Simulation summary

Within DFT-LDA, Ca$_2$N$_2$Br [C2/c, No. 15] (-1% biaxial strain in the (010) plane) (remark: doubtful: the average over energy may be far from the value at the Fermi level itself, and can even change the other way) is found to have a density of states within about 0.2 eV of the Fermi energy of 0.411 states/eV per atom.
Within GGA-PBEsol, Mn$_2$NbS$_4$ (manganese niobium sulfide) [C2/m, No. 12] is found to have a density of states within about 0.2 eV of the Fermi energy of 0.639 states/eV per atom, a spin polarization around the Fermi energy of -20.86 % and a largest single-site spin moment (m$_{max}$) of 2.139 μB.
Nb2Ru3 [I4/mmm] was studied in OFR2, where its density of states within about 0.2 eV of the Fermi energy equals 0.749 states/eV per atom.
Within r2SCAN meta-GGA, Mg$_2$SnHg$_2$S$_5$ (magnesium tin mercury sulfide) [R3m, No. 160] (at 4 GPa) is found to have a density of states within about 0.2 eV of the Fermi energy of 0.142 states/eV per atom.
Cs$_2$Zn$_2$SbP [P-6m2, No. 187] (on the lattice of Cs2Zn2AsP) was studied in GGA-PBEsol, where its density of states within about 0.2 eV of the Fermi energy equals 0.103 states/eV per atom.
Within DFT-LDA, FeAgO$_4$ (iron silver oxide) [I-4, No. 82] (+1.6% biaxial strain in the (100) plane) is found to have a density of states within about 0.2 eV of the Fermi energy of 0.638 states/eV per atom, a spin polarization around the Fermi energy of 64.04 % and a largest single-site spin moment (m$_{max}$) of 0.613 μB.
Zr$_3$W$_2$ intermetallic [I4/mmm, No. 139] (+1.6% uniaxial strain along [001], other dimensions held) was studied in HSE06 hybrid DFT, where its density of states within about 0.2 eV of the Fermi energy equals 0.843 states/eV per atom, its ΔE vs. the undeformed cell equals 1.601 meV atom⁻¹ and its uniaxial stress (tension positive) equals 1.901 GPa.
Within SCAN, PbSnO$_2$Br$_2$ [P4mm, No. 99] is found to have a density of states within about 0.2 eV of the Fermi energy of 0.466 states/eV per atom.
Within GGA-PBEsol, Nb$_2$Mn$_3$Mo intermetallic [R-3m, No. 166] is found to have a density of states within about 0.2 eV of the Fermi energy of 1.232 states/eV per atom, a spin polarization around the Fermi energy of 2.34 %, a G$_{Hill}$ of 75.29 GPa, a polycrystalline Young's modulus (Hill) of 202.9 GPa, a second-order elastic constant C$_{11}$ of 329.7 GPa and a second-order elastic constant C$_{12}$ of 161.4 GPa.
TiCo intermetallic [Pm-3m, No. 221] (-3.6% uniaxial strain along [111]) was studied in GW (G0W0@PBEsol), where its density of states within about 0.2 eV of the Fermi energy equals 0.728 states/eV per atom and its spin polarization around the Fermi energy equals 55.90 %.
Ni$_3$Cu$_7$ intermetallic [C2/m, No. 12] (+1% biaxial strain in the (010) plane) was studied in GGA-PBEsol, where its density of states within about 0.2 eV of the Fermi energy equals 0.618 states/eV per atom, its ΔE vs. the undeformed cell equals 1.040 meV atom⁻¹ and its direction-averaged in-plane stress σ$_{ip}$ (positive for tension) equals 1.571 GPa.
Fe$_2$Pt$_5$Ni$_3$ intermetallic [C2/m, No. 12] (+1% uniaxial strain along [010]) was studied in GGA-PBEsol, where its density of states within about 0.2 eV of the Fermi energy equals 1.035 states/eV per atom, its spin polarization around the Fermi energy equals -36.63 %, its largest single-site spin moment (m$_{max}$) equals 2.941 μB, its ΔE vs. the undeformed cell equals 0.531 meV atom⁻¹ and its uniaxial stress (tension positive) equals 1.393 GPa.
Ru$_2$AlB$_2$ (ruthenium aluminum boride) [Cmmm, No. 65] (on the lattice of Fe2AlB2) was studied in r2SCAN meta-GGA, where its density of states within about 0.2 eV of the Fermi energy equals 0.486 states/eV per atom.
Within DFT-LDA, Mo8Ni [I4/mmm] (on the lattice of V8Ni) is found to have a density of states within about 0.2 eV of the Fermi energy of 0.937 states/eV per atom.
rhombohedral elemental bismuth [R-3m, No. 166] (+1.5% shear strain between [1-100] and [11-20]) was studied in GGA-PBEsol (remark: doubtful: the k-mesh, or the interpolation on it, may be too coarse), where its density of states within about 0.2 eV of the Fermi energy equals 0.103 states/eV per atom.
Within r²SCAN+rVV10, GeSc$_2$Te$_4$ [R-3m, No. 166] is found to have a density of states within about 0.2 eV of the Fermi energy of 0.742 states/eV per atom and a ΔE relative to R3m of 627.8 meV atom⁻¹.
Zr$_2$TiRh$_3$ intermetallic [Immm, No. 71] was studied in GGA-PBEsol, where its density of states within about 0.2 eV of the Fermi energy equals 0.499 states/eV per atom.
orthorhombic Co2Ru2WNb [#44] was studied in GGA-PBEsol, where its density of states within about 0.2 eV of the Fermi energy equals 1.475 states/eV per atom, its spin polarization around the Fermi energy equals -0.57 % and its largest single-site spin moment (m$_{max}$) equals 0.225 μB.
Within mBEEF, ReMo2S4Se2 [Cm, monoclinic] (+1.5% biaxial strain in the (001) plane) (remark: doubtful: the average over energy may be far from the value at the Fermi level itself, and can even change the other way) is found to have a density of states within about 0.2 eV of the Fermi energy of 0.548 states/eV per atom.
Ti$_4$CN [Cmmm, No. 65] was studied in HSE06 hybrid DFT, where its density of states within about 0.2 eV of the Fermi energy equals 0.347 states/eV per atom.
In$_2$AlNSb$_2$ [F222, No. 22] was studied in HSE06 hybrid DFT, where its density of states within about 0.2 eV of the Fermi energy equals 0.342 states/eV per atom.
Hf$_2$Pt$_2$Co$_2$ZnGa [P-4m2, No. 115] (at 3 GPa) was studied in vdW-DF2, where its density of states within about 0.2 eV of the Fermi energy equals 0.657 states/eV per atom, its spin polarization around the Fermi energy equals -20.22 % and its largest single-site spin moment (m$_{max}$) equals 0.952 μB.
Within DFT-LDA, 1T'-TaTe2 [C2/m] (+3% biaxial strain in the (100) plane) is found to have a density of states within about 0.2 eV of the Fermi energy of 0.413 states/eV per atom.
Within LAK, RhPdNi$_2$Ge$_2$ (rhodium palladium nickel germanide) [P4mm, No. 99] (+1.5% uniaxial strain along [100], other dimensions held) is found to have a density of states within about 0.2 eV of the Fermi energy of 0.392 states/eV per atom.
Co$_3$Si (cobalt silicide) [Fm-3m, No. 225] was studied in WC, where its density of states within about 0.2 eV of the Fermi energy equals 1.240 states/eV per atom, its average v$_F$ equals 2.099 10⁵ m/s, its spin polarization around the Fermi energy equals -65.47 % and its largest single-site spin moment (m$_{max}$) equals 1.442 μB.
Pt$_5$NiAg$_4$ intermetallic [P4/mmm, No. 123] was studied in AM05, where its density of states within about 0.2 eV of the Fermi energy equals 0.838 states/eV per atom, its spin polarization around the Fermi energy equals -19.31 % and its largest single-site spin moment (m$_{max}$) equals 0.678 μB.
Ti5Ru3 [Im-3m] was studied in vdW-DF, where its density of states within about 0.2 eV of the Fermi energy equals 1.118 states/eV per atom and its largest single-site spin moment (m$_{max}$) equals 0.000 μB.
Within r2SCAN meta-GGA, MgCoPb [P4/nmm] is found to have a density of states within about 0.2 eV of the Fermi energy of 0.592 states/eV per atom, a G$_{Hill}$ of 31.50 GPa, a polycrystalline Young's modulus (Hill) of 82.43 GPa, a second-order elastic constant C$_{11}$ of 138.3 GPa, a second-order elastic constant C$_{12}$ of 37.91 GPa and a second-order elastic constant C$_{13}$ of 39.96 GPa.
La$_2$AsBi [P4/mmm, No. 123] (on the lattice of Y2AsBi) was studied in r2SCAN meta-GGA, where its density of states within about 0.2 eV of the Fermi energy equals 0.087 states/eV per atom, its G$_{Hill}$ equals 45.77 GPa, its polycrystalline Young's modulus (Hill) equals 120.7 GPa, its second-order elastic constant C$_{11}$ equals 171.0 GPa, its second-order elastic constant C$_{12}$ equals 129.3 GPa and its second-order elastic constant C$_{13}$ equals 30.74 GPa.
Within r2SCAN meta-GGA, Pd$_3$SeS$_5$ [R3, No. 146] (+2% biaxial strain in the (0001) plane) is found to have a density of states within about 0.2 eV of the Fermi energy of 0.314 states/eV per atom.
Sc$_2$TiInO$_6$ (scandium titanium indium oxide) [R3, No. 146] (on the lattice of Sc2TiBiO6) was studied in GGA-PBEsol, where its density of states within about 0.2 eV of the Fermi energy equals 0.450 states/eV per atom.
Within DFT-LDA, SrTaO$_3$ (strontium tantalum oxide) [Pm-3m, No. 221] (on the lattice of SrVO3) is found to have a density of states within about 0.2 eV of the Fermi energy of 0.185 states/eV per atom.